DFT results

cubic wolfram (W) (Im-3m) (ε_biax = -3% in the (001) plane) was studied in WC, where its average DOS within approximately ±0.2 eV of the Fermi level equals 0.486 states/eV per atom and its mean Fermi velocity ⟨vF⟩ equals 8.305 10⁵ m/s.
AuCuNiSn (Pmn21) (+1% uniaxial strain along [001]) was studied in r²SCAN, where its average DOS within approximately ±0.2 eV of the Fermi level equals 0.427 states/eV per atom.
monoclinic vanadium molybdenum telluride (VMoTe4) (P2/m) was studied in GGA-PBEsol, where its average DOS within approximately ±0.2 eV of the Fermi level equals 0.592 states/eV per atom.
cubic Mg-Zr-Ru-Sn compound MgZrRuSn (F-43m) was studied in GGA-PBEsol, where its average DOS within approximately ±0.2 eV of the Fermi level equals 0.453 states/eV per atom and its mean Fermi velocity ⟨vF⟩ equals 3.384 10⁵ m/s.
orthorhombic ordered Hf0.25Ti0.75Si (Pmmm) (ε_biax = +1% in the (010) plane) was studied in GGA-PBE, where its average DOS within approximately ±0.2 eV of the Fermi level equals 0.531 states/eV per atom.
Within LDA, orthorhombic Co-Pd-Ni compound Co2PdNi (Cmmm) is found to have an average DOS within approximately ±0.2 eV of the Fermi level of 1.165 states/eV per atom, a mean Fermi velocity ⟨vF⟩ of 3.081 10⁵ m/s, an electron spin polarization in an energy window around EF of -74.97 % and a largest on-site spin moment of 1.780 μ_B.
cubic perovskite BaNbO3 (Pm-3m) was studied in GGA-PBE, where its average DOS within approximately ±0.2 eV of the Fermi level equals 0.245 states/eV per atom.
A free-standing 2D crystal of tantalum(IV) sulfide (TaS2) (+2% equibiaxial in-plane strain) was studied in GGA-PBEsol, where its average DOS within approximately ±0.2 eV of the Fermi level equals 0.766 states/eV per atom, its energy relative to the unstrained structure equals 12.12 meV/atom and its mean normal membrane stress (tension positive) equals 3.035 N/m.
Within revTPSS, TaNb3C4 (C2/m) is found to have an average DOS within approximately ±0.2 eV of the Fermi level of 0.359 states/eV per atom.
cubic tantalum metal (Ta) (Fm-3m) was studied in rSCAN, where its average DOS within approximately ±0.2 eV of the Fermi level equals 1.104 states/eV per atom and its mean Fermi velocity ⟨vF⟩ equals 5.868 10⁵ m/s.
monoclinic Fe-Ir-Pt-Ni compound Fe4Ir2PtNi (C2/m) was studied in LAK, where its average DOS within approximately ±0.2 eV of the Fermi level equals 0.826 states/eV per atom, its electron spin polarization in an energy window around EF equals -47.12 % and its largest on-site spin moment equals 3.224 μ_B.
trigonal hafnium tungsten boride (HfWB) (P3m1) (fixed HfWC cell) was studied in r²SCAN, where its average DOS within approximately ±0.2 eV of the Fermi level equals 0.681 states/eV per atom, its mean Fermi velocity ⟨vF⟩ equals 3.742 10⁵ m/s, its Hill shear modulus equals 64.24 GPa, its Young's modulus (Voigt–Reuss–Hill average) equals 177.1 GPa, its elastic modulus C11 equals 446.9 GPa and its elastic modulus C12 equals 118.9 GPa.